DFT results

formula  symmetry  functional  ΔHf [eV atom⁻¹]
NdFeTe3  Pmc21  r2SCAN+rVV10  -0.83
Mo3B  P-4m2  DFT (r2SCAN)  -0.25
InNbF8  P21  r2SCAN+rVV10  -3.13
GeRuSiO6  P1  DFT (r2SCAN)  -1.94
GeV2Se5  P-1  r2SCAN+rVV10  -0.71
YCoSi  P4/nmm  DFT (r2SCAN)  -0.71
La2CuSiN4  C2/m  DFT (r2SCAN)  -1.09
ZnGeC  P-3m1  DFT (r2SCAN)  0.36